{"formula": "cubic Zr₃InC", "sg": "#221", "xc": "DFT (r2SCAN)", "bulk modulus [GPa]": 139}
{"formula": "α-yttrium pyrosilicate", "lab value": "Y2Si2O7 (γ, P21/c): bulk modulus = 112 GPa (ceramic)", "xc": "r2SCAN+rVV10", "bulk modulus [GPa]": 103}
{"formula": "monoclinic Ca₇Mg₂N₆", "sg": "#12", "xc": "r2SCAN+U", "bulk modulus [GPa]": 82}
{"formula": "hexagonal Sc₅Ru₃", "sg": "#193", "xc": "DFT (r2SCAN)", "bulk modulus [GPa]": 105}
{"formula": "clinopyroxene CaZnGe₂O₆", "xc": "DFT (r2SCAN)", "bulk modulus [GPa]": 108}
{"formula": "hexagonal Ni₄As₃P₂", "sg": "#187", "xc": "DFT (r2SCAN)", "bulk modulus [GPa]": 144}
{"formula": "orthorhombic NaNi₂CoO₄", "sg": "#65", "xc": "r2SCAN+U+rVV10", "bulk modulus [GPa]": 195}
{"formula": "monoclinic GaTeI", "sg": "#14", "xc": "DFT (r2SCAN)", "bulk modulus [GPa]": 12}
{"formula": "rhombohedral Ba₃Si₆O₁₂N₂", "sg": "#148", "xc": "DFT (r2SCAN)", "bulk modulus [GPa]": 77}
{"formula": "hexagonal Fe₆GeAs", "sg": "#187", "xc": "DFT (r2SCAN)", "bulk modulus [GPa]": 138}
{"formula": "orthorhombic Ti₃O₄", "sg": "#65", "xc": "DFT (r2SCAN)", "bulk modulus [GPa]": 194}
{"formula": "Lu2CrO6", "sg": "P212121", "xc": "DFT (r2SCAN)", "bulk modulus [GPa]": 110}
{"formula": "cubic francium oxide (Fr₂O)", "sg": "#227", "xc": "r2SCAN+rVV10", "bulk modulus [GPa]": 17}
{"formula": "monoclinic Lu₄GaTe₃", "sg": "#13", "xc": "DFT (r2SCAN)", "bulk modulus [GPa]": 62}
{"formula": "tetragonal Pd₄Pt₅Bi", "sg": "#139", "xc": "r2SCAN+rVV10", "bulk modulus [GPa]": 206}
{"formula": "orthorhombic Cd₃Se₂S", "sg": "#71", "xc": "r2SCAN+rVV10", "bulk modulus [GPa]": 78}
{"formula": "tetragonal Mg₁₂SbTe₁₀I", "sg": "#115", "xc": "r2SCAN+rVV10", "bulk modulus [GPa]": 33}
{"formula": "orthorhombic MgV₁₀Cu₇", "sg": "#38", "xc": "DFT (r2SCAN)", "bulk modulus [GPa]": 142}
{"formula": "rhombohedral NaBa₃BiO₆", "sg": "#167", "xc": "DFT (PBEsol)", "bulk modulus [GPa]": 81}
{"formula": "orthorhombic Tb₂MnSe₄", "sg": "#62", "xc": "DFT (r2SCAN)", "bulk modulus [GPa]": 57}
{"formula": "orthorhombic Rb₂CdZnH₂Te₂", "sg": "#26", "xc": "r2SCAN+rVV10", "bulk modulus [GPa]": 26}
{"formula": "orthorhombic Y₃Ge₅", "xc": "DFT (r2SCAN)", "bulk modulus [GPa]": 78}
{"formula": "monoclinic Cr₈Ni₃Al", "sg": "#12", "xc": "DFT (r2SCAN)", "bulk modulus [GPa]": 133}
{"formula": "orthorhombic FeNi₂", "sg": "#63", "xc": "DFT (r2SCAN)", "bulk modulus [GPa]": 204}